Simulation summary

At the HISS level, a substitutional nitrogen impurity (N_O) in amorphous InGaZnO$_4$ prepared by melt quenching at 270 K/ps (remark: a learned potential made the glass; not checked against measurements, and a related check on crystals missed; the sites that gave a value needn't be typical) shows a standard deviation over sites of the reaction energy of filling the O vacancy (from ½N2, charge 0 when empty and -1 when filled, Fermi level at the conduction band minimum) of 0.59 eV and a standard deviation over sites of the reaction energy of filling the O vacancy (from ½N2, charge +2 when empty and -1 when filled, Fermi level at the conduction band minimum) of 1.08 eV.